| formula | symmetry | case | theory | remark | result |
|---|---|---|---|---|---|
| isolated chromium atom on a free-standing hexagonal BN monolayer with a divacancy | - | - | r2SCAN+rVV10 | this method missed its lab check | Eb at the lowest-energy site, relative to the free atom (positive = bound) 6.69 eV; relative energy of the permeation transition state (reference: isolated atom) -6.52 eV; relative energy of the deepest site (zero: Cr atom in its bulk) -2.94 eV; ETS for penetration vs. bulk Cr -2.77 eV; energy relative to an adatom on the pristine sheet at its deepest site -6.43 eV; transition-state energy for passing through the sheet, relative to an adatom on the pristine sheet -6.26 eV |
| Cu | Fm-3m | interstitial O paired with F substituting for Cu, supercell: 108 sites, separation: 2.48 Å, shared host neighbors: none, Cu neighbors of O: 5 | RPBE on rescaled r2SCAN geometries | not checked against measurements; the interaction reaches far, so further shells and periodic images may matter | Eb (positive if bound) 0.631 eV |